Simulation summary

Calculations on CdSiF6 (space group R-3) with GGA-PBEsol yield a mean electron effective mass of 0.59 electron masses.